Within PET-OMAD-S (machine-learned potential), trigonal Zn₂SSe (P3m1) ((0001) plane strained biaxially by +1%) is found to have an energy difference ΔE with respect to the unstrained lattice of 1.807 meV per atom and an average in-plane stress (tensile positive) of 1.368 GPa.
Within r2SCAN+D3(BJ), trigonal Hf₄ZrS₉Te (P3m1) (uniaxial strain ∥ [11-20]: +1.5%) is found to have a lowest zone-centre optic mode frequency (negative when imaginary) of 12.35 1/cm.
Within r2SCAN0, orthorhombic Sr₃PbSe₄ (Pmmm) is found to have a calculated band gap of 3.58 eV.
tetragonal Ga₃Al₂N₂As₃ (I-4m2) was studied in PBEsol, where its B0 equals 99 GPa.
Sr2MnO4 (I4/mmm) was studied in PBEsol (remark: not the ground state; without LO-TO splitting), where its ω_max(Γ) equals 540 1/cm.
cubic AlB₃N₄ (P-43m) (+3% [111] uniaxial strain, lateral dimensions fixed) was studied in PBEsol, where its energy difference ΔE with respect to the unstrained lattice equals 12.71 meV per atom and its uniaxial stress (tension positive) equals 19.17 GPa.
Within r²SCAN, cubic Hf₂RuCu (Fm-3m) (uniaxial strain ∥ [110]: +0.8%) is found to have a near-Fermi-level density of states (DOS, window half-width ≈ 0.2 eV) of 0.670 states/eV per atom, an average electron speed at the Fermi level of 3.873 10⁵ m/s, an energy difference ΔE with respect to the unstrained lattice of 0.459 meV per atom and a uniaxial stress (tension positive) of 1.095 GPa.
orthorhombic Al₄NAs₃ (Amm2) was studied in PET-OMAD-S (machine-learned potential), where its lowest zone-centre optic mode frequency (negative when imaginary) equals 47.82 1/cm.
Within r²SCAN, tetragonal Ba₂IrH₅ (I4mm) (remark: doubtful: two programs disagree under PBEsol) is found to have a direction-averaged hole mass mh (harmonic mean) of 2.950 m_0.
laitakarite (Bi₄Se₂S) (at 1.5 GPa) was studied in HSE06+D3(BJ), where its near-Fermi-level density of states (DOS, window half-width ≈ 0.2 eV) equals 0.059 states/eV per atom.
orthorhombic Zr₂PtAl₃ (Cmmm) was studied in HSE06, where its B0 equals 131 GPa.
Hf3FeCo2Pt6 (C2/m) was studied in MACE-MPA-0 (machine-learned potential), where its formation energy per atom equals -0.82 eV/atom.
monoclinic Ga₄AlAs₃N₂ (C2) was studied in r²SCAN, where its calculated band gap equals 0.86 eV.
Within BEEF-vdW, tetragonal RbKCaH₄ (I4mm) is found to have a Voigt–Reuss–Hill shear modulus of 13.32 GPa, an aggregate Young's modulus Y (VRH) of 32.20 GPa, an elastic stiffness constant C11 of 39.35 GPa, an elastic stiffness constant C12 of 7.62 GPa and an elastic stiffness constant C13 of 9.38 GPa.
Within LAK, rhombohedral Pb₂CGe (R3m) is found to have a near-Fermi-level density of states (DOS, window half-width ≈ 0.2 eV) of 0.216 states/eV per atom.
Within HSE06, B19 TiPd is found to have a lowest zone-centre optic mode frequency (negative when imaginary) of 81.85 1/cm.